L12 PtCu$_3$, at a pressure of 7.5 GPa by PBE -> orientationally averaged unscreened plasma frequency 6.626 eV, ⟨ρλ⟩ (orientational average) 8.836 10⁻¹⁶ Ω m²
CaBAs (C2/m), (001) in-plane biaxial strain of -1.2% by r²SCAN -> longest As–neighbour distance in the first coordination sphere 2.671 angstrom, out-of-plane strain normal to (001) 0.989 %
cubic perovskite CsCaF3 (Pm-3m), +3% biaxial strain in the (001) plane, other dimensions held by PBE -> ΔE vs. the undeformed cell 9.803 meV/atom, average in-plane stress (tensile positive) 2.904 GPa
Ga2Al3N4As (Imm2) by LDA -> near-Fermi-level density of states (DOS, window half-width ≈ 0.2 eV) 0.119 states/eV per atom
Mg$_3$ZnSe$_4$ (C2/m) by PBE0@PBE -> calculated smallest direct gap 2.708 eV
β-lithium aluminide, (001) in-plane biaxial strain of +1.5% by SevenNet-l3i5 (machine-learned potential) -> ΔE vs. the undeformed cell 1.233 meV/atom, average in-plane stress (tensile positive) 0.823 GPa
MgZn5S4Te2 (P3m1), +1.5% biaxial strain in the (0001) plane by PBEsol -> ΔE vs. the undeformed cell 3.353 meV/atom, average in-plane stress (tensile positive) 1.690 GPa
RbAu3Se2 (P-3m1), +1.5% uniaxial strain along [0001], other dimensions held by PBE -> lowest optical-branch frequency at the BZ center (negative for an imaginary mode) 23.73 cm⁻¹, average electronic part of the relative permittivity 5.551, directionally averaged long-wavelength refractive index 2.356, birefringence Δn (n$_e$ − n$_o$) -0.451
sulphur (S) (P3$_1$21) by PBEsol+D3 -> lowest optical-branch frequency at the BZ center (negative for an imaginary mode) 178.9 cm⁻¹
Mg$_3$Cd$_2$Zn$_3$O$_8$ (P3m1), uniaxial strain ε = -3% along [1-100] by PBE -> mean transverse strain ε$_{trans}$ 1.015 %
PbSi7C8 (P3m1) by WC (remark: doubtful: it includes the strain energy of another functional's geometry) -> formation enthalpy 0.06 eV atom⁻¹
CaFe$_2$PAs (I4mm) by TPSS (remark: doubtful: it includes the strain energy of another functional's geometry) -> formation enthalpy -0.65 eV atom⁻¹
IrCo$_2$Ni (P4/mmm), at a pressure of 4 GPa by PBE -> average volume per atom 11.7 Å³/atom
Na$_4$Mn$_4$PAs$_3$ (P4mm) by PW91 -> highest spin magnetic moment among all atomic sites 3.232 μB
PtCu$_5$ (P-3m1) by r²SCAN -> near-Fermi-level density of states (DOS, window half-width ≈ 0.2 eV) 0.314 states/eV per atom
aluminum antimonide (AlSb) by PBE+D3(BJ) -> ν$_H$ 0.271, empirically estimated Vickers hardness 4.453 GPa, longitudinal sound velocity v$_l$ (polycrystalline) 4.698 km s⁻¹, S-wave velocity of the polycrystalline material 2.632 km s⁻¹, Debye temperature derived from elastic moduli 283.9 K [experimental value: Poisson's ratio = 0.33 (zincblende), Knoop hardness = 413 kgf/mm² (zincblende, 300 K), longitudinal speed of sound = 4.85 km/s (298 K), transverse speed of sound = 2.84 km/s, Debye temperature = 292 K]